According to r2SCAN, monoclinic SnCSi4 (#13) (remark: doubtful: it includes the strain energy of another functional's geometry) has an energy of mixing ΔE_mix (reference states: SnSi2 and CSi2, both in space group I41/amd) of 122.2 meV/atom.